r2SCAN+U+rVV10 gives KPbMnCl6 (C2/c) a volume per atom of 29.1 A^3/atom. r²SCAN predicts that rhombohedral Mg$_{4}$Sc (No. 166) has a volume per atom of 23.3 A^3/atom. r²SCAN gives orthorhombic W$_{2}$La$_{2}$N$_{5}$H (No. 38) a volume per atom of 12.5 A^3/atom. r²SCAN predicts that monoclinic CaAg$_{3}$O$_{13}$P$_{3}$ (No. 11) has a volume per atom of 12.8 A^3/atom. r²SCAN gives hexagonal Al$_{3}$Pd$_{2}$IrHf$_{3}$ (No. 189) a volume per atom of 17.3 A^3/atom. r²SCAN gives orthorhombic Ru$_{6}$Nb$_{5}$Ta (No. 71) a volume per atom of 15.8 A^3/atom. r²SCAN gives orthorhombic Sr$_{3}$Ba$_{11}$ (No. 71) a volume per atom of 65.2 A^3/atom. r2SCAN+rVV10 predicts that monoclinic Bi$_{2}$TlAu$_{2}$Rb$_{3}$ (No. 6) has a volume per atom of 35.8 A^3/atom.